Computed values

A zinc atom occupying a gallium lattice site (Zn$_{Ga}$) in GaInO$_{3}$ [No. 161] (doped with 25% zinc) was studied in PBEsol, where its calculated largest energy gap near the Fermi level equals 1.545 eV and its calculated energy gap between occupied and unoccupied states equals 0.000 eV. In the lab, undoped GaInO3 (β-Ga2O3 type, C2/m) shows a band gap of 3.3 eV (approximate).